Calculated properties

formula, space group, method, remark, result, measured
Cu, Fm-3m, PBEsol, doubtful, shear modulus (VRH average) 61.72 GPa; Hill Young's modulus E_H 166.0 GPa; elastic stiffness c11 220.6 GPa; elastic stiffness c12 157.5 GPa; elastic stiffness c44 96.52 GPa; ν_H 0.345, "shear modulus = 46 GPa (99.90% pure), Young's modulus = 130 GPa (fcc, 298 K), C11 = 168.3 GPa (fcc), C12 = 121 GPa (fcc, single crystal), C44 = 75 GPa (from elastic measurements), Poisson's ratio = 0.34 (fcc, 293 K)"
Al2PtTa, I4/mmm, PET-OMat-S (machine-learned potential), -, shear modulus (VRH average) 21.28 GPa; Hill Young's modulus E_H 61.20 GPa; elastic stiffness c11 226.4 GPa; elastic stiffness c12 155.7 GPa; elastic stiffness c13 155.8 GPa; elastic stiffness c33 156.6 GPa, -
Zn4Cu2AuCo, Pmmm, SevenNet-l3i5 (machine-learned potential), -, shear modulus (VRH average) 28.57 GPa; Hill Young's modulus E_H 79.82 GPa, -
CdGeN2, P3m1, PET-OMat-S (machine-learned potential), -, shear modulus (VRH average) 46.40 GPa; Hill Young's modulus E_H 122.5 GPa; elastic stiffness c11 156.9 GPa; elastic stiffness c12 73.68 GPa; elastic stiffness c13 78.86 GPa; elastic stiffness c33 276.9 GPa, -
In4GaBAs6, Cm, PET-OMAD-S (machine-learned potential), -, shear modulus (VRH average) 29.15 GPa; Hill Young's modulus E_H 75.50 GPa; ν_H 0.295; H_V (empirical estimate) 4.402 GPa; longitudinal wave velocity of the polycrystalline aggregate 4.235 km/s; transverse sound velocity v_t of the polycrystalline aggregate 2.284 km/s, -
Al4PN3, P-43m, MACE-MPA-0 (machine-learned potential), -, shear modulus (VRH average) 70.91 GPa; Hill Young's modulus E_H 184.2 GPa; elastic stiffness c11 207.6 GPa; elastic stiffness c12 125.2 GPa; elastic stiffness c44 102.0 GPa; ν_H 0.299, -
fluorite-type NbH2, Fm-3m, PET-OMat-S (machine-learned potential), -, shear modulus (VRH average) 74.37 GPa; Hill Young's modulus E_H 197.7 GPa; elastic stiffness c11 272.6 GPa; elastic stiffness c12 153.2 GPa; elastic stiffness c44 86.12 GPa; ν_H 0.329, -
AlPtRhFe, Pmmm, PET-OMat-S (machine-learned potential), -, shear modulus (VRH average) 71.67 GPa; Hill Young's modulus E_H 190.2 GPa; ν_H 0.327; longitudinal wave velocity of the polycrystalline aggregate 4.969 km/s; transverse sound velocity v_t of the polycrystalline aggregate 2.520 km/s; Debye temperature Θ_D from the average sound velocity 348.9 K, -